Computed values

[DFT (PBEsol)] n = 3 Ruddlesden–Popper Sr₄Ti₃O₁₀, -1.6% [100] uniaxial strain: lattice constant c = 28.15 Å, density = 5.157 g/cm³, mean distance to the nearest neighbour = 2.092 Å, shortest distance from O to its first shell of neighbours = 1.915 Å, longest distance from O to its first shell of neighbours = 1.990 Å, mean transverse strain = 0.380 % [measured: unstrained Sr4Ti3O10 (Ruddlesden-Popper, I4/mmm): a = 3.9, c = 28.1 Å]
[DFT (PBE)] ordered Zn₀.₅Hg₀.₅Se₀.₅Te₀.₅ in Pmm2, #25, +0.5% (100) biaxial strain: longest distance from Se to its first shell of neighbours = 2.734 Å, strain normal to the (100) plane = -0.415 %
[rSCAN] B2 RhAl in Pm-3m: density of states within about 0.2 eV of the Fermi level = 0.258 states/eV per atom, mean Fermi velocity = 5.985 10⁵ m/s
[SevenNet-l3i5 (machine-learned potential)] Na-Eu-Cd compound NaEuCd₂ in P4/mmm, #123: formation energy = -0.19 eV/atom